Calculated properties

Compound  Case  Theory  Remark  Result
gas-phase ligand exchange Ni(tmeda)Cl2 + SiH2I2 → Ni(tmeda)ClI + SiH2ClI  tmeda: tetramethylethylenediamine  PBE0-D3(BJ)//ωB97X-D3(BJ)  not checked against measurements  activation enthalpy at 298 K (from separated reactants, triplet path) 26.4 kJ/mol
gas-phase reaction SiH₂Cl₂ + CH₃C(O)OH → SiH₂ClOC(CH₃)(O) + HCl  -  PW6B95-D3(BJ)//ωB97X-D3(BJ)  the same calculation in ωB97M-V missed its lab check on activation energies  activation enthalpy at 298 K (from separated reactants, singlet path) 46.6 kJ/mol
abstraction Ga(C₂H₅)₃(g) + Br(g) → Ga(CH₃CH)(C₂H₅)₂(g) + HBr(g)  -  PBE0-D3(BJ)//ωB97X-D3(BJ)  the same calculation in ωB97M-V missed its lab check on activation energies; the saddle lies below the separated products; a lower saddle may exist  activation enthalpy at 298 K (from separated reactants, doublet path) 5.4 kJ/mol
silyl-transfer reaction WOF₄ + Si₂Cl₆ → WO(SiCl₃)F₃ + SiCl₃F in the gas phase  -  PW6B95-D3(BJ)//ωB97X-D3(BJ)  not checked against measurements  activation enthalpy at 298 K (from separated reactants, singlet path) 144.1 kJ/mol
the gas-phase protolysis Pt(CH3O)(MeCp)(CH3)2 + CH3OH → Pt(CH3O)2(MeCp)(CH3) + CH4  -  PW6B95-D3(BJ)//ωB97X-D3(BJ)  the same calculation in ωB97M-V missed its lab check on activation energies; part of the path wasn't followed, so the barrier may be higher  activation enthalpy at 298 K (from separated reactants, singlet path) 165.1 kJ/mol
gas-phase protolysis WH2Cp2 + CH3SH → WH2(CH3S)Cp + CpH  -  r2SCAN-D4//ωB97X-D3(BJ)  the same calculation in ωB97M-V missed its lab check on activation energies; the saddle lies below the separated products; part of the path wasn't followed, so the barrier may be higher  activation enthalpy at 298 K (from separated reactants, singlet path) 105.7 kJ/mol
the gas-phase protolysis Al(C2H5)2I + HI → Al(C2H5)I2 + C2H6  -  PBE0-D3(BJ)//ωB97X-D3(BJ)  the same calculation in ωB97M-V missed its lab check on activation energies  activation enthalpy at 298 K (from separated reactants, singlet path) -11.3 kJ/mol
gas-phase protolytic ligand exchange between TaBr₅ and HN(CH₃)₂ forming Ta(N(CH₃)₂)Br₄ and HBr  -  ωB97M-V//ωB97X-D3(BJ)  this method missed its lab check on activation energies; part of the path wasn't followed, so the barrier may be higher  activation enthalpy at 298 K (from separated reactants, singlet path) 29.2 kJ/mol
gas-phase silylation Ni(CH2CHCH2)Cp + Si2Cl6 → Ni(SiCl3)Cp + SiCl3CH2CHCH2  -  ωB97M-V//ωB97X-D3(BJ)  not checked against measurements; a far lower saddle may exist  activation enthalpy at 298 K (from separated reactants, triplet path) 79.1 kJ/mol
gas-phase reaction SiHF₂CH₃ + HF → SiHF₃ + CH₄  -  ωB97M-V//ωB97X-D3(BJ)  this method missed its lab check on activation energies  activation enthalpy at 298 K (from separated reactants, singlet path) 127.3 kJ/mol
homogeneous gas reaction in which RhCl(CO) oxidatively adds PH₃ to afford RhH(PH₂)Cl(CO)  -  r2SCAN-D4//ωB97X-D3(BJ)  the same calculation in ωB97M-V missed its lab check on activation energies  activation enthalpy at 298 K (from separated reactants, singlet path) -101.4 kJ/mol
the gas-phase protolysis Ta(CH3O)4(OH) + H2O → Ta(CH3O)3(OH)2 + CH3OH  -  PW6B95-D3(BJ)//ωB97X-D3(BJ)  the same calculation in ωB97M-V missed its lab check on activation energies; the saddle lies below the separated products  activation enthalpy at 298 K (from separated reactants, singlet path) -10.0 kJ/mol
gas-phase reaction TaBr₄I + HI → TaBr₃I₂ + HBr  -  ωB97M-V//ωB97X-D3(BJ)  this method missed its lab check on activation energies  activation enthalpy at 298 K (from separated reactants, singlet path) 27.4 kJ/mol
gas-phase reaction MoCp2 + Si(OH)(NH2)3 → MoH(OSi(NH2)3)Cp2  second reactant: a molecular model of a silanol on nitride; surface modeled: silicon nitride  r2SCAN-D4//ωB97X-D3(BJ)  not checked against measurements  activation enthalpy at 298 K (from separated reactants, triplet path) 89.0 kJ/mol
the gas-phase insertion SiH(CH3)3 + SiCl2 → CH3Si(CH3)2SiHCl2  -  CCSD(T)//ωB97X-D3(BJ)  the same calculation in ωB97M-V missed its lab check on activation energies  activation enthalpy at 298 K (from separated reactants, singlet path) 51.8 kJ/mol
the gas-phase abstraction Rh(MeCp)(chd) + OH → Rh(cyclo[CH2CHCHCHCHCH])(MeCp) + H2O  chd: 1,3-cyclohexadiene  PW6B95-D3(BJ)//ωB97X-D3(BJ)  the same calculation in ωB97M-V missed its lab check on activation energies; part of the path wasn't followed, so the barrier may be higher  activation enthalpy at 298 K (from separated reactants, doublet path) -67.2 kJ/mol